Computed values

Calculations on [Mn(C2H4NO2)2(H2O)2] in aqueous solution (distorted octahedral, sextet, ligand bound by 2 amine N and 2 carboxyl O; ligand, in any protonation state: glycinate) with ωB97M-V/SMD//B3LYP-D4 with no outer waters yield a Wiberg bond order of the Mn–O(carboxyl) bond of 0.18, a WBI(Mn–N_amine) of 0.18 and a Mn–OH2 Wiberg bond index of 0.13.